crystal, symmetry, system, theory, remark, result
NaLiBi2O6, R32, -, SevenNet-0+D3(BJ) (machine-learned potential), -, elastic constant C11 177.8 GPa; elastic constant C12 80.53 GPa; elastic constant C13 65.42 GPa; elastic constant C33 123.9 GPa; elastic constant C44 -323.6 GPa
HfTa, "Cmmm, #65", -, GGA-PBEsol, -, bulk modulus 151 GPa
NbMoCu6, "P-6m2, #187", at 4 GPa, PET-MAD-S 1.6 (machine-learned potential), -, volume 12.7 Å³ per atom
Sc2Al2C2Si, "R3m, #160", -, GGA-PBEsol, -, density of states within about 0.2 eV of the Fermi level 0.548 states/eV per atom
Zn2SeTe, P-4m2, -, PET-OMAD-S (machine-learned potential), -, shear modulus (Hill average) 25.34 GPa; Young's modulus (Hill average) 65.92 GPa; elastic constant C11 98.25 GPa; elastic constant C12 24.34 GPa; elastic constant C13 43.66 GPa; elastic constant C33 76.49 GPa
HfGe3O8, "Cmmm, #65", -1.2% biaxial strain in the (001) plane, r²SCAN, -, "energy relative to the unstrained cell 4.106 meV/atom; mean in-plane stress, positive in tension -5.127 GPa"
Sn2Ge3Pb3, P3m1, -, LAK, doubtful, density of states within about 0.2 eV of the Fermi level 0.183 states/eV per atom
Sr3AlAs3, "Cmce, #64", -1.5% uniaxial strain along [100], r²SCAN, -, electron effective mass 0.53 electron masses